Computed values

- Ti8O15 (space group #12): DFT (r2SCAN) average surface energy of the equilibrium crystal shape 0.78 J m⁻², dominant facet family's share of the equilibrium crystal shape (ECS) area 44 %, equilibrium crystal shape (ECS) flatness 1.11, elongation of the Wulff polyhedron 1.39, sphericity of the equilibrium crystal shape 0.85, formation energy E_f of 5 nm NPs -3.208 eV per atom
- CsK3MgBr6 (space group R-3c): r2SCAN+rVV10 volume per atom 33.8 Å^3/atom